DFT results

With r²SCAN molecular dynamics, we obtain for the recoil ejection of N from the surface of initially bare cubic TaN(100), then modified (added O: 5.2 per nm²) (10.39 eV N recoil perpendicular to and away from the surface, site 0.81 Å below the outermost atom, 3 N–Ta surface bonds, cell area 0.77 nm², 0 K, one run) a greatest force pulling the N back of 5.77 eV/Å, a rise of the N at the greatest force of 0.98 Å, an angle of its flight from the normal (as the N comes clear) of 46 degrees, a kinetic energy of its lateral motion (as the N comes clear) of 0.79 eV, a kinetic energy of the slab (as the N comes clear) of 0.36 eV and a largest displacement in the slab (as the N comes clear) of 0.28 Å.